Simulation summary

LAK on r2SCAN geometries gives an In atom (bonded to 5 O; 3.57 Å from the defect) at interstitial H (charge -1; as a hydroxyl; nearest metals Zn at 2.6 Å, In at 2.6 Å, Ga at 2.6 Å, Zn at 2.6 Å and Ga at 2.7 Å) in amorphous In-Ga-Zn oxide (In:Ga:Zn = 5:1:3) (remark: such values missed their lab check, which had only other elements; a learned potential made the glass; it may ionize in a larger cell; metals trap two of the electrons, and in HSE06 such forms are almost never as stable as charge +1; includes a lasting rearrangement of the glass; the sign means little, as η is near 1) a ¹¹⁵In nuclear quadrupole coupling constant (C_Q) of -221 MHz.
r2SCAN with semicore states gives an In atom (bonded to 6 O at 2.12 to 2.36 Å) in a-In-Ga-O (cation ratio In:Ga = 2:1) (defect-free quenched configuration #4) (remark: such values missed their lab check, which had only other elements; a learned potential made the glass) a ¹¹⁵In nuclear quadrupole coupling constant (C_Q) of -177 MHz.
LAK on r2SCAN geometries predicts that an In atom (bonded to 4 O; 3.83 Å from the defect) at interstitial H (charge -1; as a hydroxyl; nearest metals Ga at 2.3 Å, Ga at 2.6 Å, Zn at 2.6 Å, Ga at 2.7 Å and In at 2.9 Å) in amorphous In-Ga-Zn-O (In:Ga:Zn = 3:2:1) (remark: such values missed their lab check, which had only other elements; a learned potential made the glass; it may ionize in a larger cell; metals trap two of the electrons, and in HSE06 such forms are almost never as stable as charge +1) has a ¹¹⁵In nuclear quadrupole coupling constant (C_Q) of -178 MHz.
r2SCAN with semicore states gives an In atom (bonded to 6 O at 2.12 to 2.26 Å) in amorphous In-Zn oxide (In:Zn = 2:1) (defect-free, quenched sample 3) (remark: such values missed their lab check, which had only other elements; a learned potential made the glass) a ¹¹⁵In nuclear quadrupole coupling constant (C_Q) of -58 MHz.
r2SCAN with semicore states predicts that an In atom (bonded to 5 O at 2.04 to 2.43 Å) in amorphous In-Ga-Zn-O (In:Ga:Zn = 2:3:1) (defect-free quenched configuration #5) (remark: such values missed their lab check, which had only other elements; a learned potential made the glass) has a ¹¹⁵In nuclear quadrupole coupling constant (C_Q) of 252 MHz.
LAK on r2SCAN geometries predicts that an In atom (bonded to 6 O at 2.15 to 2.64 Å) in a-In-Ga-O (cation ratio In:Ga = 3:1) (defect-free quenched configuration #5) (remark: such values missed their lab check, which had only other elements; a learned potential made the glass) has a ¹¹⁵In nuclear quadrupole coupling constant (C_Q) of 250 MHz.
r2SCAN with semicore states gives an In atom (bonded to 5 O at 2.08 to 2.26 Å) (the higher in coupling of 2 such) in a-In-Ga-O (cation ratio In:Ga = 1:1) (defect-free quenched configuration #8) (remark: such values missed their lab check, which had only other elements; a learned potential made the glass) a ¹¹⁵In nuclear quadrupole coupling constant (C_Q) of 273 MHz.
LAK on r2SCAN geometries gives an In atom (bonded to 6 O at 2.03 to 2.55 Å) in a-In-Zn-O (cation ratio In:Zn = 5:1) (defect-free quenched configuration #3) (remark: such values missed their lab check, which had only other elements; a learned potential made the glass) a ¹¹⁵In nuclear quadrupole coupling constant (C_Q) of -238 MHz.
HSE06 on r2SCAN geometries predicts that an In atom (bonded to 6 O; to 5 O without the defect; 3.76 Å from the defect) at an O vacancy holding one H (charge -1; as H on metal; the missing O was bonded to 3 In; nearest metals In at 2.1 Å, In at 2.2 Å, In at 2.3 Å, Zn at 3.1 Å and Zn at 3.2 Å) in amorphous In-Zn oxide (In:Zn = 1:1) (remark: such values missed their lab check, which had only other elements; a learned potential made the glass; it may ionize in a larger cell; metals trap two of the electrons, and in HSE06 such forms are almost never as stable as charge +1) has a ¹¹⁵In nuclear quadrupole coupling constant (C_Q) of -367 MHz.
HSE06 on r2SCAN geometries gives an In atom (bonded to 6 O; to 7 O without the defect; 2.58 Å from the defect) at an O vacancy holding one H (charge +1; as H on metal; the missing O was bonded to 3 In and 1 Zn; nearest metals In at 2.2 Å, In at 2.3 Å, Zn at 2.5 Å, In at 2.6 Å and Ga at 3.3 Å) in amorphous In-Ga-Zn oxide (In:Ga:Zn = 4:1:1) (remark: such values missed their lab check, which had only other elements; a learned potential made the glass; the sign means little, as η is near 1) a ¹¹⁵In nuclear quadrupole coupling constant (C_Q) of -222 MHz.
r2SCAN with semicore states predicts that an In atom (bonded to 6 O at 2.15 to 2.49 Å) in amorphous In₂O₃ (defect-free quenched configuration #6) (remark: such values missed their lab check, which had only other elements; a learned potential made the glass) has a ¹¹⁵In nuclear quadrupole coupling constant (C_Q) of 185 MHz.
LAK on r2SCAN geometries gives an In atom (bonded to 6 O; 3.02 Å from the defect) at an O vacancy holding two H (charge +2; as one H on metal and a hydroxyl; the missing O was bonded to 3 In and 1 Ga; nearest metals Ga at 1.8 Å, In at 2.2 Å, In at 2.5 Å, In at 2.8 Å and In at 3.6 Å) in amorphous In-Ga-Zn oxide (In:Ga:Zn = 10:1:1) (remark: such values missed their lab check, which had only other elements; a learned potential made the glass; includes a lasting rearrangement of the glass) a ¹¹⁵In nuclear quadrupole coupling constant (C_Q) of -160 MHz.
r2SCAN with semicore states predicts that an In atom (bonded to 6 O at 2.10 to 2.39 Å) in amorphous In-Ga-Zn-O (In:Ga:Zn = 2:1:3) (defect-free quenched configuration #3) (remark: such values missed their lab check, which had only other elements; a learned potential made the glass) has a ¹¹⁵In nuclear quadrupole coupling constant (C_Q) of 153 MHz.
HSE06 on r2SCAN geometries gives an In atom (bonded to 5 O and 1 H; to 5 O without the defect; 2.11 Å from the defect) at interstitial H (charge -1; as H on metal; nearest metals Zn at 1.9 Å, In at 1.9 Å, In at 2.1 Å, In at 3.1 Å and In at 3.2 Å) in amorphous In-Ga-Zn-O (In:Ga:Zn = 3:1:1) (remark: such values missed their lab check, which had only other elements; a learned potential made the glass; usually not the lowest form at this charge; includes a lasting rearrangement of the glass) a ¹¹⁵In nuclear quadrupole coupling constant (C_Q) of -90 MHz.
HSE06 on r2SCAN geometries gives an In atom (with a share of the trapped electrons; neighbours O at 2.16, 2.24, 2.25 and 2.54 Å; nearest metal In at 2.90 Å; 1.76 Å from the defect) at an O vacancy holding one H (charge -1; as H on metal; the missing O was bonded to 2 In and 1 Zn; nearest metals In at 1.8 Å, In at 1.9 Å, Zn at 2.2 Å, Ga at 2.8 Å and Ga at 3.0 Å) in amorphous InGaZnO4 (remark: such values missed their lab check, which had only other elements; a learned potential made the glass; the structure isn't a minimum in HSE06; it may ionize in a larger cell; metals trap two of the electrons, and in HSE06 such forms are almost never as stable as charge +1) a ¹¹⁵In nuclear quadrupole coupling constant (C_Q) of 214 MHz and an EFG tensor asymmetry of 0.49.
r2SCAN meta-GGA predicts that an In atom (bonded to 6 O; 3.61 Å from the defect) at an O vacancy holding one H (charge -1; as H on metal; the missing O was bonded to 1 In and 2 Zn; nearest metals Zn at 1.9 Å, Zn at 2.0 Å, In at 2.4 Å, In at 2.7 Å and Zn at 2.8 Å) in amorphous In-Ga-Zn-O (In:Ga:Zn = 5:1:6) (remark: such values missed their lab check, which had only other elements; a learned potential made the glass; metals trap two of the electrons, and in HSE06 such forms are almost never as stable as charge +1) has a ¹¹⁵In nuclear quadrupole coupling constant (C_Q) of -85 MHz and an EFG tensor asymmetry of 0.42.
HSE06 on r2SCAN geometries predicts that an In atom (with a share of the trapped electrons; neighbours O at 2.10, 2.12, 2.15 and 2.24 Å; nearest metal Ga at 2.62 Å; 5.06 Å from the defect) at interstitial H (charge -1; as a hydroxyl; nearest metals In at 2.5 Å, Ga at 2.6 Å, Ga at 2.6 Å, In at 3.0 Å and Ga at 3.2 Å) in amorphous In-Ga oxide (In:Ga = 1:5) (remark: such values missed their lab check, which had only other elements; a learned potential made the glass; metals trap two of the electrons, and in HSE06 such forms are almost never as stable as charge +1) has a ¹¹⁵In nuclear quadrupole coupling constant (C_Q) of -303 MHz and an EFG tensor asymmetry of 0.82.
r2SCAN with semicore states predicts that an In atom (bonded to 5 O at 2.07 to 2.20 Å) in a-In-Zn-O (cation ratio In:Zn = 1:2) (defect-free quenched configuration #5) (remark: such values missed their lab check, which had only other elements; a learned potential made the glass; the sign means little, as η is near 1) has a ¹¹⁵In nuclear quadrupole coupling constant (C_Q) of 197 MHz.
LAK on r2SCAN geometries predicts that an In atom (bonded to 5 O; 2.20 Å from the defect) at an O vacancy (charge +2; the missing O was bonded to 1 In and 2 Zn; nearest metals Zn at 2.2 Å, In at 2.2 Å, Zn at 2.2 Å, Zn at 2.5 Å and Zn at 2.8 Å) in a-In-Zn-O (cation ratio In:Zn = 1:3) (remark: such values missed their lab check, which had only other elements; a learned potential made the glass) has a ¹¹⁵In nuclear quadrupole coupling constant (C_Q) of -217 MHz.
HSE06 on r2SCAN geometries gives an In atom (bonded to 4 O; 3.14 Å from the defect) at interstitial H (charge -1; as a hydroxyl; nearest metals Zn at 2.6 Å, In at 2.7 Å, In at 3.0 Å, In at 3.1 Å and In at 3.1 Å) in amorphous In-Ga-Zn-O (In:Ga:Zn = 2:1:1) (remark: such values missed their lab check, which had only other elements; a learned potential made the glass; metals trap two of the electrons, and in HSE06 such forms are almost never as stable as charge +1; includes a lasting rearrangement of the glass) a ¹¹⁵In nuclear quadrupole coupling constant (C_Q) of 279 MHz.
HSE06 on r2SCAN geometries predicts that an In atom (bonded to 4 O; 3.48 Å from the defect) at interstitial H (charge -1; as H on metal; nearest metals Zn at 1.6 Å, Ga at 2.9 Å, In at 3.0 Å, Zn at 3.0 Å and In at 3.5 Å) in amorphous In-Ga-Zn oxide (In:Ga:Zn = 2:1:2) (remark: such values missed their lab check, which had only other elements; a learned potential made the glass; usually not the lowest form at this charge) has a ¹¹⁵In nuclear quadrupole coupling constant (C_Q) of 278 MHz.
LAK on r2SCAN geometries gives an In atom (bonded to 5 O; 2.89 Å from the defect) at interstitial H (charge -1; as a hydroxyl; nearest metals Ga at 2.4 Å, Ga at 2.5 Å, Ga at 2.8 Å, In at 2.9 Å and In at 3.2 Å) in amorphous In-Ga oxide (In:Ga = 1:2) (remark: such values missed their lab check, which had only other elements; a learned potential made the glass; metals trap two of the electrons, and in HSE06 such forms are almost never as stable as charge +1; includes a lasting rearrangement of the glass) a ¹¹⁵In nuclear quadrupole coupling constant (C_Q) of 150 MHz.
r2SCAN meta-GGA gives an In atom (bonded to 6 O; 2.64 Å from the defect) at an O vacancy holding two H (charge +2; as one H on metal and a hydroxyl; the missing O was bonded to 1 In, 1 Ga and 1 Zn; nearest metals Zn at 1.9 Å, Ga at 2.1 Å, In at 2.9 Å, Ga at 3.3 Å and Ga at 3.3 Å) in amorphous In-Ga-Zn oxide (In:Ga:Zn = 1:2:1) (remark: such values missed their lab check, which had only other elements; a learned potential made the glass) a ¹¹⁵In nuclear quadrupole coupling constant (C_Q) of 207 MHz and an EFG tensor asymmetry of 0.86.